* Si(100)-(2×1):Cl with one Cl per dimer atom, etch step (*Si)2SiCl2 + H2O(g) → (*Si)SiCl2(OH) + *SiH (H2O breaking the Si-Si back bond; once the site has reacted with 1 Cl2), 1.18 nm² cell: transition-state theory on HSE06-D3(BJ)//r²SCAN+rVV10 with a ωB97M-V cluster correction (remark: r2SCAN+rVV10 missed its lab check on barriers; includes the strain of a crowded layer) log10(r/s⁻¹) for barrier crossing per vacant site from the gas at 1 Torr and 25 °C -2.3, log10(r/s⁻¹) for barrier crossing per vacant site from the gas at 1 Torr and 250 °C -0.8, log10(r/s⁻¹) for barrier crossing per vacant site from the gas at 1 Torr and 600 °C 0.1, log10 of the rate constant in s⁻¹ for reaction from the adsorbed state at 25 °C 3.4